Relaxed structures from a DFT study of Ca on Ge's site in Ge4SeS3 (P-1)

They can include metastable forms and reference structures, such as a clean host or a free molecule. Learned potentials proposed many of the starting structures, and made any amorphous part.

A periodic cell (CaGe31S24Se8), relaxed in r2SCAN+rVV10:
64
Lattice="2.3529 -11.3034 -0.0003 -11.5463 -0.0593 -0.0006 -3.515 2.8268 -10.6645" pbc="T T T"
Ge -1.125 -7.347 -9.507
Ge -10.369 -4.604 -9.466
Ge -6.89 -7.396 -9.444
Ge -8.033 -1.779 -9.42
Ge -11.482 1.038 -9.394
Ge -5.692 1.053 -9.362
Ge -2.206 -1.773 -9.337
S -12.71 -5.027 -9.157
Ge -4.513 -4.66 -9.243
S -9.265 -7.842 -9.131
S -3.493 -7.833 -9.106
S -6.961 -4.993 -9.052
S -10.416 -2.173 -9.109
S -4.596 -2.215 -9.089
S -13.86 0.619 -9.091
S -8.079 0.639 -9.082
S -9.877 -5.016 -7.068
Se -6.413 -7.8 -6.951
Se -0.619 -7.727 -6.991
S -5.149 0.618 -7.015
S -10.94 0.671 -7.033
S -4.091 -5.042 -6.938
Se -7.524 -2.139 -6.931
Se -1.743 -2.025 -6.872
Ge -9.663 -7.415 -6.774
Ge -3.922 -7.4 -6.72
Ge -7.46 -4.654 -6.695
Ge -4.991 -1.794 -6.743
Ge -10.816 -1.713 -6.726
Ge -8.579 1.006 -6.723
Ge -2.783 0.989 -6.72
Ca -1.342 -4.846 -6.333
Ge -9.915 -9.541 -3.977
Ge -4.164 -9.51 -3.98
Ge -7.696 -6.775 -3.965
Ge -5.29 -3.898 -4.042
Ge -8.872 -1.102 -3.979
Ge -3.056 -1.11 -4.025
Ge -1.895 -6.779 -3.86
Ge -11.041 -3.909 -3.881
S -7.546 -9.172 -3.668
S -1.779 -9.134 -3.662
Se -10.922 -6.437 -3.68
Se -5.172 -6.41 -3.748
S -8.72 -3.515 -3.66
S -2.902 -3.53 -3.718
Se -12.11 -0.768 -3.749
Se -6.363 -0.729 -3.747
S -4.636 -9.165 -1.6
S 1.164 -9.177 -1.597
S -8.038 -6.351 -1.575
S -2.303 -6.332 -1.564
S -5.767 -3.523 -1.648
S -0.009 -3.498 -1.589
S -9.261 -0.684 -1.596
S -3.471 -0.691 -1.638
Ge -7.02 -9.573 -1.302
Ge -1.223 -9.584 -1.282
Ge -8.139 -3.931 -1.281
Ge -2.409 -3.901 -1.329
Ge -5.837 -1.113 -1.265
Ge -4.706 -6.752 -1.241
Ge -11.63 -1.115 -1.243
Ge -10.392 -6.832 -1.124

A periodic cell (CaGe31S24Se8, charge +2), relaxed in r2SCAN+rVV10 with forces of up to 0.14 eV/Å left:
64
Lattice="2.3529 -11.3034 -0.0003 -11.5463 -0.0593 -0.0006 -3.515 2.8268 -10.6645" pbc="T T T"
Ge -4.778 -4.473 -9.775
Ge -6.825 -7.385 -9.422
Ge -1.109 -7.419 -9.442
Ge -10.615 -4.444 -9.386
Ge -8.036 -1.78 -9.399
Ge -2.223 -1.747 -9.351
Ge -11.443 1.07 -9.389
Ge -5.591 0.828 -9.345
S -3.38 -8.075 -9.173
S -9.197 -7.809 -9.127
S -4.646 -2.158 -9.12
S -10.447 -2.122 -9.092
S -13.833 0.643 -9.075
S -8.009 0.617 -9.079
S -7.022 -4.978 -9.029
S -1.74 -5.106 -8.848
S -3.484 -5.165 -7.541
S -9.912 -4.97 -7.113
Se -0.561 -7.755 -6.96
Se -6.224 -7.733 -6.954
S -5.091 0.522 -6.969
S -10.896 0.741 -7.026
Ge -3.674 -7.572 -6.861
Se -7.57 -2.108 -6.909
Se -1.763 -2.024 -6.871
Ge -9.601 -7.399 -6.795
Ge -7.51 -4.595 -6.658
Ge -5.001 -1.883 -6.72
Ge -10.844 -1.634 -6.653
Ge -2.701 0.932 -6.689
Ge -8.511 1.034 -6.714
Ca -1.149 -4.779 -6.035
Ge -4.14 -9.552 -4.009
Ge -9.895 -9.52 -3.993
Ge -8.834 -1.082 -3.954
Ge -3.034 -1.119 -4.03
Ge -7.744 -6.769 -3.934
Ge -5.34 -3.88 -3.93
Ge -2.013 -6.833 -3.839
Ge -11.033 -3.788 -3.775
S -7.532 -9.152 -3.671
S -1.754 -9.161 -3.672
Se -11.037 -6.383 -3.746
Se -5.241 -6.394 -3.677
S -2.908 -3.555 -3.713
Se -6.327 -0.755 -3.729
Se -12.087 -0.743 -3.735
S -8.713 -3.506 -3.614
S -4.607 -9.198 -1.632
S 1.147 -9.12 -1.621
S -5.767 -3.54 -1.577
S -9.239 -0.671 -1.577
S -3.424 -0.724 -1.646
S -8.164 -6.341 -1.543
S -2.417 -6.334 -1.509
S -0.021 -3.465 -1.512
Ge -6.995 -9.566 -1.314
Ge -1.211 -9.624 -1.327
Ge 1.022 -6.719 -1.252
Ge -2.452 -3.847 -1.324
Ge -4.805 -6.841 -1.202
Ge -8.171 -3.911 -1.232
Ge -11.604 -1.071 -1.231
Ge -5.8 -1.108 -1.23

A periodic cell (CaGe31S24Se8), relaxed in r2SCAN+rVV10 with forces of up to 0.14 eV/Å left:
64
Lattice="2.3529 -11.3034 -0.0003 -11.5463 -0.0593 -0.0006 -3.515 2.8268 -10.6645" pbc="T T T"
Ca -12.339 -7.661 -9.714
Ge -6.894 -7.426 -9.399
Ge -10.297 -4.561 -9.362
Ge -4.498 -4.625 -9.353
Ge -8.041 -1.763 -9.41
Ge -2.286 -1.7 -9.422
Ge -5.767 1.041 -9.354
Ge -11.516 1.046 -9.301
S -3.538 -7.905 -9.147
S -6.902 -5.02 -9.071
S -12.633 -4.925 -9.139
S -10.398 -2.155 -9.079
S -4.633 -2.196 -9.082
S -8.148 0.625 -9.057
S -9.327 -7.849 -9.016
S -13.913 0.719 -9.023
S -3.944 -5.051 -7.032
S -9.762 -5.007 -6.983
S -10.981 0.636 -6.963
S -5.212 0.64 -6.982
Se -6.387 -7.789 -6.921
Se -7.52 -2.154 -6.926
Se -1.784 -2.069 -6.949
Se -0.636 -7.721 -6.811
Ge -3.811 -7.474 -6.819
Ge -1.565 -4.629 -6.805
Ge -7.385 -4.677 -6.701
Ge -10.823 -1.769 -6.712
Ge -5.008 -1.756 -6.707
Ge -8.603 1.001 -6.691
Ge -9.693 -7.402 -6.617
Ge -2.858 1.084 -6.613
Ge -8.81 -1.178 -4.051
Ge -4.103 -9.527 -3.988
Ge -1.882 -6.764 -3.956
Ge -7.677 -6.732 -3.955
Ge -11.057 -3.948 -3.998
Ge -5.307 -3.88 -3.991
Ge -3.121 -1.107 -3.983
Ge -9.93 -9.523 -3.921
Se -12.137 -0.764 -3.782
Se -6.323 -0.752 -3.752
S -7.534 -9.162 -3.686
Se -5.164 -6.396 -3.744
S -8.688 -3.567 -3.676
S -2.943 -3.502 -3.681
S -1.753 -9.16 -3.596
Se -10.922 -6.443 -3.644
S -9.239 -0.726 -1.675
S -4.644 -9.183 -1.607
S -8.032 -6.352 -1.564
S -2.309 -6.311 -1.574
S -5.778 -3.529 -1.609
S -0.028 -3.475 -1.612
S -3.47 -0.702 -1.596
S 1.195 -9.177 -1.521
Ge -6.973 -9.599 -1.419
Ge -11.628 -1.181 -1.378
Ge -8.161 -3.927 -1.301
Ge -2.442 -3.897 -1.308
Ge -1.209 -9.604 -1.218
Ge -4.681 -6.734 -1.238
Ge -5.854 -1.12 -1.249
Ge -10.384 -6.8 -1.13

A periodic cell (CaGe31S24Se8, charge +2), relaxed in r2SCAN+rVV10 with forces of up to 0.19 eV/Å left:
64
Lattice="2.3529 -11.3034 -0.0003 -11.5463 -0.0593 -0.0006 -3.515 2.8268 -10.6645" pbc="T T T"
Ca -12.346 -7.68 -9.738
Ge -6.872 -7.45 -9.417
Ge -4.466 -4.66 -9.352
Ge -10.263 -4.576 -9.363
Ge -8.023 -1.768 -9.428
Ge -2.258 -1.742 -9.439
Ge -5.774 0.997 -9.374
Ge -11.521 1.019 -9.346
S -3.534 -7.968 -9.145
S -12.575 -4.968 -9.123
S -10.334 -2.188 -9.055
S -8.135 0.582 -9.05
S -9.311 -7.886 -9.043
S -6.844 -5.048 -9.031
S -4.571 -2.247 -9.038
S -13.894 0.646 -9.034
S -3.886 -5.105 -7.053
S -9.711 -5.061 -7.02
Se -7.466 -2.214 -6.98
Se -1.737 -2.127 -6.979
S -10.965 0.588 -6.995
S -5.177 0.58 -7.004
Se -6.381 -7.833 -6.936
Se -0.627 -7.747 -6.844
Ge -3.804 -7.529 -6.816
Ge -1.518 -4.684 -6.77
Ge -7.36 -4.716 -6.68
Ge -10.793 -1.792 -6.684
Ge -4.988 -1.794 -6.679
Ge -8.608 0.961 -6.663
Ge -9.694 -7.459 -6.643
Ge -2.848 1.073 -6.618
Ge -4.115 -9.47 -3.995
Ge -7.685 -6.707 -3.988
Ge -1.891 -6.738 -3.99
Ge -11.091 -3.911 -4.025
Ge -5.323 -3.845 -4.022
Ge -8.863 -1.107 -4.021
Ge -3.158 -1.055 -3.98
Ge -9.928 -9.473 -3.913
Se -12.178 -0.72 -3.788
S -7.532 -9.127 -3.693
Se -5.187 -6.34 -3.702
Se -6.38 -0.695 -3.725
S -1.762 -9.126 -3.611
Se -10.945 -6.395 -3.641
S -8.745 -3.495 -3.637
S -2.988 -3.441 -3.629
S -5.847 -3.485 -1.655
S -9.289 -0.683 -1.657
S -4.636 -9.135 -1.595
S -8.057 -6.304 -1.586
S -2.315 -6.277 -1.584
S -0.089 -3.464 -1.643
S -3.522 -0.661 -1.616
S 1.194 -9.148 -1.51
Ge -6.975 -9.53 -1.418
Ge -11.681 -1.177 -1.4
Ge -8.19 -3.903 -1.291
Ge -2.46 -3.889 -1.277
Ge -1.232 -9.555 -1.237
Ge -4.665 -6.708 -1.207
Ge -5.892 -1.088 -1.248
Ge -10.392 -6.775 -1.134

A periodic cell (CaGe31S24Se8), relaxed in r2SCAN+rVV10:
64
Lattice="2.3529 -11.3034 -0.0003 -11.5463 -0.0593 -0.0006 -3.515 2.8268 -10.6645" pbc="T T T"
Ge -1.116 -7.342 -9.545
Ge -5.752 1.047 -9.455
Ge -10.298 -4.621 -9.36
Ge -8.044 -1.785 -9.432
Ge -2.227 -1.751 -9.42
Ge -11.475 1 -9.37
Ge -6.889 -7.412 -9.319
Ge -4.539 -4.573 -9.258
S -3.493 -7.814 -9.163
S -9.203 -7.855 -9.074
S -12.698 -5.003 -9.079
S -10.413 -2.207 -9.076
S -4.62 -2.211 -9.073
S -13.861 0.605 -9.073
S -8.124 0.638 -9.087
S -6.938 -4.987 -8.982
S -5.198 0.67 -7.073
Se -0.597 -7.753 -7.017
S -9.813 -5.015 -6.986
S -3.981 -5.016 -6.985
S -10.95 0.619 -7.005
Se -6.35 -7.808 -6.915
Se -7.547 -2.116 -6.928
Se -1.758 -2.107 -6.915
Ge -3.821 -7.437 -6.763
Ge -9.663 -7.421 -6.683
Ge -1.584 -4.626 -6.693
Ge -10.803 -1.775 -6.694
Ge -5.043 -1.708 -6.682
Ge -8.575 0.951 -6.701
Ge -2.827 1.038 -6.698
Ge -7.456 -4.625 -6.614
Ge -4.088 -9.55 -4.085
Ge -1.875 -6.806 -4.065
Ge -7.669 -6.791 -3.969
Ge -11.107 -3.895 -3.966
Ge -5.271 -3.89 -3.993
Ge -8.872 -1.106 -3.953
Ge -9.923 -9.502 -3.861
Ge -3.122 -1.116 -3.852
S -1.755 -9.17 -3.806
Se -10.924 -6.414 -3.764
Se -5.15 -6.412 -3.791
Se -6.356 -0.764 -3.758
S -7.506 -9.184 -3.661
S -2.902 -3.551 -3.658
S -8.733 -3.511 -3.675
Se -12.15 -0.74 -3.726
S -4.53 -9.184 -1.677
S -2.266 -6.431 -1.642
S -8.024 -6.33 -1.604
S -5.797 -3.579 -1.626
S -0.021 -3.485 -1.591
S -9.261 -0.694 -1.581
S 1.25 -9.078 -1.524
S -3.508 -0.812 -1.516
Ge -6.964 -9.586 -1.317
Ge -10.383 -6.778 -1.256
Ge -4.647 -6.779 -1.316
Ge -8.172 -3.932 -1.329
Ge -2.39 -3.946 -1.309
Ge -5.838 -1.186 -1.251
Ge -11.649 -1.12 -1.26
Ca -1.513 -9.362 -1.036

A periodic cell (CaGe31S24Se8, charge +2), relaxed in r2SCAN+rVV10 with forces of up to 0.14 eV/Å left:
64
Lattice="2.3529 -11.3034 -0.0003 -11.5463 -0.0593 -0.0006 -3.515 2.8268 -10.6645" pbc="T T T"
Ge -2.288 -1.706 -9.587
Ge -8.09 -1.737 -9.472
Ge -1.082 -7.409 -9.416
Ge -11.456 1.017 -9.373
Ge -5.78 1.082 -9.386
Ge -6.942 -7.394 -9.28
Ge -10.272 -4.645 -9.313
Ge -4.561 -4.498 -9.152
S -3.496 -7.792 -9.14
S -10.436 -2.211 -9.079
S -4.655 -2.136 -9.145
S -13.878 0.615 -9.119
S -8.147 0.7 -9.108
S -9.252 -7.845 -9.046
S -12.681 -5.068 -9.013
S -6.957 -4.951 -8.97
S -5.2 0.681 -7.066
Se -7.584 -2.085 -6.973
S -10.968 0.62 -7.007
Se -0.605 -7.853 -6.891
Se -6.406 -7.765 -6.878
S -9.808 -5.021 -6.945
S -4.001 -4.965 -6.925
Se -1.716 -2.196 -6.95
Ge -5.103 -1.697 -6.755
Ge -2.805 0.946 -6.77
Ge -3.885 -7.405 -6.724
Ge -1.588 -4.705 -6.683
Ge -10.74 -1.773 -6.7
Ge -8.606 0.991 -6.709
Ge -9.649 -7.441 -6.64
Ge -7.451 -4.599 -6.594
Ge -2.783 -1.481 -4.565
Ge -7.705 -6.758 -3.963
Ge -1.997 -6.345 -3.971
Ge -5.188 -3.899 -3.972
Ge -9.025 -1.062 -4.017
Ge -3.863 -9.588 -3.944
Ge -11.042 -3.85 -3.925
Se -6.543 -0.741 -3.862
Ge -9.93 -9.491 -3.844
S -7.492 -9.152 -3.672
Se -11.031 -6.358 -3.742
Se -5.203 -6.402 -3.746
S -8.693 -3.457 -3.695
Se -12.101 -0.75 -3.737
S -2.725 -3.851 -3.638
S -1.559 -10.07 -3.371
S -3.721 -0.405 -2.045
S -4.514 -9.196 -1.632
S -8.047 -6.267 -1.608
S -5.731 -3.456 -1.649
S -9.322 -0.654 -1.613
S 1.325 -9.051 -1.498
S -2.266 -6.484 -1.547
S 0.092 -3.511 -1.504
Ge -8.13 -3.864 -1.359
Ge -6.019 -1.046 -1.406
Ge -7.004 -9.545 -1.326
Ge -10.375 -6.763 -1.254
Ge -4.687 -6.798 -1.262
Ge -0.119 -1.062 -1.213
Ge -2.256 -4.016 -1.145
Ca -1.383 -9.254 -0.717

A periodic cell (CaGe71S54Se18), relaxed in r2SCAN+rVV10:
144
Lattice="6.8548 8.5378 -10.6638 6.9353 8.5062 10.6651 10.3842 -8.4173 -10.6642" pbc="T T T"
Ge 14.557 1.17 -17.392
Ge 14.313 -0.938 -14.733
Ge 16.526 1.797 -14.73
Ge 13.109 4.72 -14.64
Ge 18.858 4.759 -14.633
S 16.632 -0.557 -14.442
Se 13.251 2.191 -14.436
S 15.481 5.064 -14.318
S 21.228 5.145 -14.338
S 11.495 -3.436 -12.255
S 13.854 -0.608 -12.308
S 10.337 2.221 -12.263
S 16.113 2.168 -12.306
S 12.603 5.028 -12.269
S 18.375 5.078 -12.258
Ge 11.429 -1.028 -11.96
Ge 13.732 1.798 -11.965
Ge 10.218 4.637 -11.985
Ge 16.01 4.633 -11.962
Ge 12.54 7.443 -11.932
Ge 18.298 7.498 -11.914
Ge 10.491 -7.333 -9.449
Ge 12.833 -4.541 -9.38
Ge 9.308 -1.67 -9.438
Ge 11.643 1.144 -9.355
Ge 8.146 3.977 -9.418
Ge 13.901 3.998 -9.418
Ge 19.712 4.022 -9.441
Ge 10.462 6.782 -9.364
Ge 16.224 6.824 -9.377
Ge 22.017 6.849 -9.382
Ge 15.038 -1.647 -9.299
Ge 17.396 1.208 -9.257
S 10.441 -4.914 -9.096
S 12.725 -2.091 -9.075
S 9.255 0.742 -9.081
S 11.529 3.562 -9.077
S 17.31 3.57 -9.078
S 8.079 6.386 -9.075
S 13.842 6.417 -9.08
S 19.627 6.438 -9.096
S 10.346 9.205 -9.082
S 16.126 9.238 -9.096
S 21.905 9.271 -9.093
S 14.999 0.785 -9
S 7.572 -4.967 -7.023
Se 9.793 -2.081 -6.951
S 6.383 0.691 -7.017
S 12.128 0.727 -6.981
S 5.204 6.345 -7.02
S 10.984 6.373 -7.003
S 16.759 6.399 -7.021
Se 7.437 9.234 -6.961
Se 18.987 9.284 -6.952
Se 8.614 3.577 -6.93
Se 14.375 3.634 -6.917
Se 13.209 9.267 -6.947
Ge 9.944 -4.614 -6.722
Ge 6.504 -1.713 -6.732
Ge 12.281 -1.676 -6.685
Ge 8.757 1.051 -6.706
Ge 5.355 3.949 -6.706
Ge 11.116 3.975 -6.703
Ge 16.886 4.012 -6.689
Ge 7.575 6.707 -6.689
Ge 13.352 6.738 -6.705
Ge 19.138 6.759 -6.725
Ge 9.939 9.609 -6.704
Ge 15.714 9.676 -6.729
Ge 14.483 1.117 -6.629
Ge 8.469 -1.066 -3.955
Ge 14.222 -0.991 -3.95
Ge 5.07 1.817 -3.986
Ge 10.802 1.898 -3.954
Ge 16.587 1.926 -3.958
Ge 18.844 4.678 -3.963
Ge 15.455 7.572 -3.954
Ge 11.917 10.295 -3.971
Ge 17.677 10.306 -3.968
Ge 14.261 13.214 -3.975
Ge 7.242 4.613 -3.864
Ge 13.039 4.669 -3.95
Ge 9.645 7.58 -3.869
Se 5.203 -0.712 -3.762
Se 4.028 4.944 -3.759
Se 8.647 10.66 -3.759
Se 14.424 10.694 -3.756
Se 10.968 -0.636 -3.737
Se 16.73 -0.601 -3.747
S 7.436 2.174 -3.683
S 13.18 2.26 -3.663
S 18.96 2.272 -3.677
Se 9.763 5.034 -3.714
Se 15.557 5.044 -3.734
S 12.061 7.898 -3.68
S 17.834 7.909 -3.653
S 16.632 13.566 -3.683
S 2.281 -0.676 -1.611
S 8.057 -0.658 -1.597
S 13.82 -0.589 -1.588
S 4.544 2.1 -1.619
S 10.314 2.205 -1.588
S 16.096 2.237 -1.593
S 12.641 5.07 -1.587
S 14.957 7.887 -1.594
S 11.535 10.738 -1.608
S 13.767 13.539 -1.609
S 6.84 4.903 -1.533
S 9.263 7.916 -1.532
Ge 2.17 1.738 -1.328
Ge 7.919 1.782 -1.323
Ge 13.707 1.835 -1.307
Ge 4.517 4.507 -1.264
Ge 10.257 4.628 -1.254
Ge 12.547 7.502 -1.323
Ge 9.171 10.269 -1.265
Ge 14.895 10.3 -1.262
Ge 11.385 13.139 -1.324
Ge 13.699 15.948 -1.263
Ge 16.047 4.654 -1.248
Ca 6.527 7.639 -1.016
Ge 10.454 6.843 1.149
Ge 5.858 1.107 1.227
Ge 11.649 1.139 1.223
Ge 8.162 3.946 1.219
Ge 13.985 3.962 1.281
Ge 12.812 9.635 1.287
S 8.055 6.396 1.503
S 5.789 3.529 1.583
S 11.6 3.553 1.571
S 13.878 6.387 1.568
S 10.417 9.245 1.582
S 12.702 12.05 1.584
S 8.71 3.536 3.602
S 2.953 3.477 3.657
Se 10.933 6.411 3.667
S 7.561 9.173 3.676
Se 9.781 12.058 3.722
Se 5.184 6.364 3.763
Ge 11.076 3.892 3.928
Ge 7.711 6.75 3.897
Ge 5.323 3.811 3.959
Ge 9.959 9.539 3.957
Ge 9.635 7.424 6.687

A periodic cell (CaGe31S24Se8), relaxed in HSE06:
64
Lattice="2.3529 -11.3034 -0.0003 -11.5463 -0.0593 -0.0006 -3.515 2.8268 -10.6645" pbc="T T T"
Ge -1.123 -7.335 -9.525
Ge -10.307 -4.612 -9.358
Ge -8.063 -1.78 -9.424
Ge -2.235 -1.744 -9.418
Ge -11.48 1.002 -9.373
Ge -5.762 1.05 -9.445
Ge -6.905 -7.398 -9.307
Ge -4.562 -4.566 -9.251
S -3.496 -7.812 -9.154
S -9.208 -7.854 -9.068
S -12.703 -4.997 -9.075
S -10.425 -2.203 -9.067
S -4.626 -2.213 -9.068
S -13.865 0.61 -9.07
S -8.131 0.64 -9.082
S -6.954 -4.976 -8.979
S -5.2 0.669 -7.079
Se -0.605 -7.75 -7.008
S -9.816 -5.012 -6.996
S -3.984 -5.011 -6.997
S -10.956 0.62 -7.018
Se -6.361 -7.805 -6.911
Se -7.56 -2.114 -6.927
Se -1.772 -2.104 -6.92
Ge -3.835 -7.423 -6.765
Ge -9.667 -7.411 -6.685
Ge -1.593 -4.624 -6.702
Ge -10.816 -1.77 -6.694
Ge -5.054 -1.708 -6.685
Ge -8.587 0.953 -6.709
Ge -2.835 1.035 -6.707
Ge -7.466 -4.626 -6.619
Ge -4.079 -9.542 -4.079
Ge -1.87 -6.811 -4.062
Ge -7.656 -6.801 -3.964
Ge -11.099 -3.897 -3.961
Ge -5.262 -3.891 -3.981
Ge -8.86 -1.116 -3.952
Ge -9.911 -9.502 -3.845
S -1.754 -9.168 -3.806
Se -10.915 -6.419 -3.765
Se -5.141 -6.415 -3.798
Ge -3.116 -1.124 -3.843
Se -6.345 -0.762 -3.759
S -7.497 -9.188 -3.653
S -2.899 -3.554 -3.652
S -8.729 -3.516 -3.668
Se -12.147 -0.74 -3.718
S -4.524 -9.188 -1.682
S -2.26 -6.427 -1.651
S -8.017 -6.329 -1.614
S -5.796 -3.587 -1.629
S -0.015 -3.489 -1.597
S -9.255 -0.696 -1.59
S 1.269 -9.079 -1.518
S -3.502 -0.82 -1.513
Ge -6.956 -9.59 -1.318
Ge -10.37 -6.786 -1.267
Ge -4.632 -6.788 -1.329
Ge -8.165 -3.938 -1.335
Ge -2.382 -3.947 -1.312
Ge -5.823 -1.194 -1.263
Ge -11.634 -1.128 -1.264
Ca -1.479 -9.381 -1.058

A periodic cell (CaGe31S24Se8, charge +2), relaxed in HSE06:
64
Lattice="2.3529 -11.3034 -0.0003 -11.5463 -0.0593 -0.0006 -3.515 2.8268 -10.6645" pbc="T T T"
Ge -2.299 -1.694 -9.566
Ge -8.1 -1.73 -9.46
Ge -1.092 -7.393 -9.414
Ge -11.46 1.025 -9.367
Ge -5.789 1.081 -9.373
Ge -6.95 -7.387 -9.269
Ge -10.284 -4.635 -9.305
Ge -4.576 -4.502 -9.161
S -3.5 -7.796 -9.121
S -10.443 -2.205 -9.067
S -4.666 -2.143 -9.131
S -13.88 0.624 -9.119
S -8.152 0.704 -9.097
S -9.256 -7.839 -9.035
S -12.69 -5.056 -9.007
S -6.965 -4.946 -8.959
S -5.207 0.688 -7.068
Se -7.596 -2.078 -6.965
S -10.972 0.621 -7.014
Se -6.417 -7.759 -6.872
Se -0.616 -7.84 -6.897
S -9.82 -5.017 -6.948
S -4.009 -4.958 -6.936
Se -1.717 -2.188 -6.944
Ge -5.114 -1.686 -6.754
Ge -2.82 0.956 -6.788
Ge -3.895 -7.395 -6.72
Ge -1.6 -4.702 -6.689
Ge -10.741 -1.765 -6.697
Ge -8.616 0.991 -6.714
Ge -9.66 -7.429 -6.641
Ge -7.472 -4.596 -6.599
Ge -2.774 -1.47 -4.56
Ge -7.69 -6.77 -3.964
Ge -1.99 -6.332 -3.975
Ge -5.17 -3.905 -3.966
Ge -9.005 -1.069 -4.016
Ge -3.856 -9.6 -3.935
Ge -11.04 -3.84 -3.924
Se -6.527 -0.747 -3.85
Ge -9.926 -9.488 -3.834
Se -5.183 -6.409 -3.753
Se -12.082 -0.747 -3.751
S -7.501 -9.158 -3.665
Se -11.02 -6.35 -3.748
S -8.693 -3.458 -3.686
S -2.707 -3.856 -3.647
S -1.559 -10.099 -3.359
S -3.727 -0.414 -2.031
S -5.728 -3.463 -1.651
S -4.511 -9.207 -1.64
S -2.261 -6.492 -1.566
S -8.038 -6.28 -1.619
S -9.314 -0.661 -1.629
S 1.342 -9.051 -1.494
S 0.093 -3.508 -1.514
Ge -8.122 -3.883 -1.363
Ge -6.018 -1.055 -1.399
Ge -6.996 -9.556 -1.332
Ge -10.368 -6.764 -1.262
Ge -4.673 -6.814 -1.276
Ge -2.245 -4.035 -1.175
Ge -11.651 -1.121 -1.235
Ca -1.354 -9.279 -0.742

A periodic cell (CaGe31S24Se8), relaxed in DD-RSH-CAM:
64
Lattice="2.3529 -11.3034 -0.0003 -11.5463 -0.0593 -0.0006 -3.515 2.8268 -10.6645" pbc="T T T"
Ge -1.127 -7.335 -9.538
Ge -5.762 1.049 -9.453
Ge -10.305 -4.614 -9.363
Ge -8.064 -1.78 -9.434
Ge -2.236 -1.745 -9.428
Ge -11.479 1 -9.379
Ge -6.907 -7.399 -9.312
Ge -4.56 -4.568 -9.252
S -3.499 -7.812 -9.157
S -9.212 -7.854 -9.07
S -12.703 -4.995 -9.079
S -10.428 -2.204 -9.07
S -4.628 -2.213 -9.07
S -13.866 0.611 -9.076
S -8.133 0.64 -9.086
S -6.957 -4.974 -8.979
S -5.2 0.67 -7.079
Se -0.607 -7.748 -7.011
S -9.818 -5.012 -6.993
S -3.982 -5.011 -6.993
S -10.955 0.62 -7.018
Se -6.364 -7.804 -6.908
Se -7.562 -2.111 -6.928
Se -1.775 -2.102 -6.921
Ge -3.833 -7.425 -6.761
Ge -9.666 -7.412 -6.679
Ge -1.59 -4.625 -6.699
Ge -10.815 -1.771 -6.69
Ge -5.051 -1.708 -6.679
Ge -8.585 0.951 -6.706
Ge -2.833 1.034 -6.705
Ge -7.466 -4.626 -6.613
Ge -4.081 -9.541 -4.085
Ge -1.872 -6.811 -4.068
Ge -7.66 -6.8 -3.969
Ge -11.101 -3.896 -3.964
Ge -5.263 -3.889 -3.985
Ge -8.862 -1.114 -3.956
Ge -9.912 -9.502 -3.848
S -1.753 -9.17 -3.81
Se -10.912 -6.422 -3.764
Se -5.141 -6.416 -3.798
Ge -3.116 -1.124 -3.847
Se -6.343 -0.763 -3.758
S -7.499 -9.187 -3.653
S -2.898 -3.553 -3.651
S -8.731 -3.515 -3.669
Se -12.143 -0.744 -3.72
S -4.522 -9.189 -1.681
S -2.257 -6.429 -1.649
S -8.016 -6.329 -1.611
S -5.795 -3.587 -1.624
S -0.013 -3.49 -1.592
S -9.252 -0.696 -1.587
S 1.268 -9.083 -1.514
S -3.496 -0.816 -1.512
Ge -6.956 -9.589 -1.311
Ge -10.37 -6.788 -1.256
Ge -4.631 -6.787 -1.321
Ge -8.167 -3.935 -1.329
Ge -2.383 -3.945 -1.305
Ge -5.819 -1.192 -1.253
Ge -11.632 -1.128 -1.255
Ca -1.479 -9.38 -1.063

A periodic cell (CaGe31S24Se8, charge +2), relaxed in DD-RSH-CAM:
64
Lattice="2.3529 -11.3034 -0.0003 -11.5463 -0.0593 -0.0006 -3.515 2.8268 -10.6645" pbc="T T T"
Ge -2.298 -1.696 -9.585
Ge -8.102 -1.729 -9.472
Ge -1.093 -7.395 -9.424
Ge -11.459 1.024 -9.373
Ge -5.788 1.081 -9.377
Ge -6.953 -7.388 -9.273
Ge -10.283 -4.637 -9.309
Ge -4.576 -4.498 -9.159
S -3.501 -7.795 -9.124
S -10.446 -2.207 -9.072
S -4.668 -2.137 -9.135
S -13.881 0.624 -9.125
S -8.154 0.706 -9.103
S -9.262 -7.839 -9.036
S -12.691 -5.057 -9.008
S -6.968 -4.944 -8.958
S -5.206 0.689 -7.065
Se -1.718 -2.187 -6.95
Se -7.599 -2.074 -6.968
S -10.972 0.619 -7.013
Se -6.421 -7.757 -6.869
Se -0.62 -7.841 -6.896
S -9.821 -5.018 -6.944
S -4.01 -4.956 -6.93
Ge -5.113 -1.687 -6.75
Ge -2.818 0.953 -6.789
Ge -3.893 -7.396 -6.716
Ge -1.599 -4.704 -6.684
Ge -10.739 -1.767 -6.693
Ge -8.616 0.991 -6.711
Ge -9.66 -7.431 -6.633
Ge -7.472 -4.595 -6.592
Ge -2.778 -1.468 -4.569
Ge -7.693 -6.767 -3.97
Ge -1.997 -6.343 -3.982
Ge -5.169 -3.902 -3.967
Ge -9.007 -1.065 -4.023
Ge -3.845 -9.594 -3.937
Ge -11.042 -3.844 -3.926
Se -6.525 -0.745 -3.851
Ge -9.929 -9.49 -3.834
Se -5.183 -6.41 -3.753
S -7.505 -9.156 -3.666
Se -11.021 -6.358 -3.749
S -8.695 -3.455 -3.686
Se -12.082 -0.749 -3.747
S -2.705 -3.859 -3.648
S -1.55 -10.1 -3.36
S -3.721 -0.412 -2.031
S -4.508 -9.208 -1.64
S -2.259 -6.495 -1.563
S -8.037 -6.28 -1.617
S -5.727 -3.46 -1.645
S -9.311 -0.66 -1.627
S 1.342 -9.054 -1.488
S 0.095 -3.509 -1.51
Ge -8.123 -3.881 -1.358
Ge -6.012 -1.048 -1.389
Ge -6.996 -9.554 -1.327
Ge -10.368 -6.765 -1.256
Ge -4.67 -6.813 -1.266
Ge -2.248 -4.036 -1.168
Ge -11.649 -1.121 -1.223
Ca -1.352 -9.278 -0.746
